First-principles data

* Y5Si6 (Cmmm), (131) surface: DFT (r2SCAN) work function Φ 3.7 eV
* AgAsSe (Pnma), (100) surface: RPBE (remark: relaxed again to a b axis 7% longer than its try's) adsorption energy of OH calculated with the RPBE functional 1.06 eV, adsorption energy of OOH calculated with the RPBE functional 4.64 eV, DFT-RPBE adsorption energy of OH relative to that of OOH -3.588 eV
* Zr₃Si₂ (P4/mbm): DFT (r2SCAN) enthalpy of formation -0.9 eV/atom [measured: formation enthalpy = -92 kcal/mol (tetragonal)]
* Ba₃SrSb₂O₉ (P6₃/m), (0001) surface: DFT (r2SCAN) specific surface energy 0.9 J/m2
* SrPbO₂ (P2₁/m), scheme: MBD-FI, parts: layers: HSE06+TS (on r²SCAN+rVV10's structures) exfoliation energy from HSE06 with the Tkatchenko–Scheffler correction 43.7 meV Å⁻²
* URu2Zn (P4/mmm): DFT (r2SCAN) enthalpy of formation -0.4 eV/atom
* epsilon1-Cu₃Ge (Pmmn), (001) surface: RPBE (remark: on (001), nearest to Ge) activation barrier Ea for dissociating gaseous O₂ on the surface, calculated with the RPBE functional 0.07 eV
* Ba₃In₂O₆ (I4/mmm): DFT (r2SCAN) enthalpy of formation -2.4 eV/atom
* NbRu (P4/mmm): DFT (r2SCAN) site magnetic moment (max.) 0.37 μB, magnetization 0.15 T, absolute spin polarisation at the Fermi level 34 %, lowest energy among non-FM spin configurations, referenced to FM 6 meV per magnetic atom
* AgW₂SbO₈ (C2/m): r²SCAN+rVV10 interband spacing to the next-higher band at the electron band edge 0.28 eV, closest approach in energy of the top valence band to the next lower band around the VBM 0.27 eV, minimum eigenvalue of the hole effective-mass tensor 0.94 m_e, mh* along the heaviest direction 3.71 m_e, depth of the highest opposite-spin valence state below the valence band maximum 0.00 eV, separation ΔE between the top valence band and the next lower band at the hole band edge 0.34 eV
* YMoB₄ (Pbam): G0W0@r²SCAN calculated fundamental band gap from G₀W₀ 0.39 eV [measured: band gap = 0.28 eV (resistivity vs temperature)]
* Ba₂ZnSb₂ (Ibam): the study of doping limits (r²SCAN+rVV10, against HSE06's band edges) n-type Fermi-level limit below EC 0.07 eV, p-type dopability limit above the valence band edge -0.38 eV, higher of the two doping limits, each measured into the gap from its band edge 0.07 eV
* Ba6PtTi5O18 (P3m1): HSEsol calculated lowest direct bandgap 3.65 eV, bandgap calculated with spin–orbit coupling (SOC) 3.29 eV, D_calc 6.66 g/cm3, signed distance to the hull of all other phases (positive above) -4 meV atom⁻¹
* Mo₄Al (I4/m): DFT (r2SCAN) ΔE_H* (r2SCAN) -0.84 eV, OH adsorption energy (r2SCAN) -1.936 eV, ΔE(H*) − ΔE(OH*) computed with r2SCAN 1.10 eV
* Ba3O2 (I41md), (310) surface: DFT (r2SCAN) (remark: perhaps lowered by a distortion) specific surface energy 0.3 J/m2
* NdAsTe (Pnma), (111) surface: DFT (r2SCAN) specific surface energy 0.7 J/m2